DFT results

[rev-vdW-DF2] RuH(PF2)2(PF3) adsorbed on Ru(0001): minimum Ru(ads)-Ru(surf) bond distance = 2.59 Å, smallest bond length between P of the adsorbate and Ru of the surface = 2.32 Å, smallest bond length between H of the adsorbate and Ru of the surface = 1.86 Å, largest Ru-P bond length inside the adsorbate = 2.28 Å, largest F-P bond length inside the adsorbate = 1.62 Å, Ru-H bond length of the adsorbed species = 1.96 Å